Calculated properties

HSE06 hybrid DFT predicts that a (11-1) slab of jadeite (AlNaO6Si2) in C2/c (terminated by NaO over SiO, from the bulk band edges) has an ionization potential of 8.44 eV.
r2SCAN+U+rVV10 gives a (10-11)-oriented CsI3Ni surface in P6_3/mmc (terminated by a half layer of I over CsI, from the bulk band edges) an ionization potential of 6.02 eV.
HSE06 hybrid DFT gives the (110) surface of CaZrGeO5 in P-1 (ending in 2 O over O, from the bulk band edges) an ionization potential of 8.13 eV.
r2SCAN meta-GGA gives a (011)-oriented AlCuSeTe surface in I2_12_12_1 (terminated by Te over Al, from the bulk band edges) an ionization potential of 5.10 eV.
r2SCAN+rVV10 predicts that a (010)-oriented Ca6PSb3 surface in P2_1/c (terminated by Ca over Ca and CaSb, from the bulk band edges) has an ionization potential of 3.07 eV.
r2SCAN meta-GGA gives a (011)-oriented GaSe8Ti2V2 surface in Imm2 (terminated by Ga over Se, from the bulk band edges) an ionization potential of 5.67 eV.
HSE06 hybrid DFT predicts that a (100)-oriented AgGaGeSe4 surface in I-4 (terminated by a half layer of Se over a half layer of Se and AgGaGe, from the bulk band edges) has an ionization potential of 6.83 eV.
HSE06 hybrid DFT predicts that a (110)-oriented O8P2Rb2V surface in P2_12_12_1 (terminated by O over RbO, from the bulk band edges) has an ionization potential of 6.38 eV.
r2SCAN+rVV10 gives a (100)-oriented Br4Cs2Zn surface in Pnma (terminated by Cs over 2 Br, Br, Zn and Cs, from the bulk band edges) an ionization potential of 6.60 eV.
HSE06 hybrid DFT predicts that a (100)-oriented Ca3Ni2O7 surface in Cmc2_1 (terminated by O over Ca, from the bulk band edges) has an ionization potential of 4.77 eV.
r2SCAN meta-GGA gives a (10-11)-oriented CaO6Ru2 surface in P-31m (terminated by a half layer of Ca over O, from the bulk band edges) an ionization potential of 6.34 eV.
HSE06 hybrid DFT predicts that a (001)-oriented S5Sc4Se surface in C2/m (terminated by a half layer of S over S and Sc, from the bulk band edges) has an ionization potential of 6.90 eV.
r2SCAN meta-GGA predicts that a (10-2)-oriented Na2O5Si2 surface in P2_1/c (terminated by Na over 2 O, from the bulk band edges) has an ionization potential of 6.72 eV.
HSE06 hybrid DFT predicts that a (010)-oriented triclinic BO3Sm surface (terminated by O over O and Sm, from the bulk band edges) (remark: 4f levels left out) has an ionization potential of 6.95 eV.
HSE06 hybrid DFT predicts that a (010)-oriented C10H12Co2N2O10 surface in P2_1/c (terminated by a half layer of H over a half layer of CN, a half layer of CH, a half layer of CH, H, a half layer of CN, H, C, O, O, a half layer of H and C, from the bulk band edges) has an ionization potential of 6.44 eV.
r2SCAN meta-GGA gives a (100)-oriented BiNiTm surface in F-43m (terminated by TmBi over Ni, from the bulk band edges) (remark: 4f levels left out) an ionization potential of 3.37 eV.